Calculated properties

DFT (PBEsol) predicts that Cs2PdO2 (cesium palladium oxide) [Immm, no. 71] has a shear modulus (VRH average) of 24.86 GPa, a polycrystalline Young's modulus (Hill) of 65.29 GPa, a Poisson's ratio (Hill) of 0.313, a polycrystalline longitudinal sound velocity of 3.653 km/s and a polycrystalline shear wave velocity of 1.906 km/s.
DFT (PBEsol) predicts that the Sc-Ag-In compound ScAgIn2 [Fm-3m, no. 225] has a shear modulus (VRH average) of 21.84 GPa, a polycrystalline Young's modulus (Hill) of 59.70 GPa, a C11 of 97.30 GPa, a C12 of 63.39 GPa, a C44 of 25.87 GPa and a Poisson's ratio (Hill) of 0.367.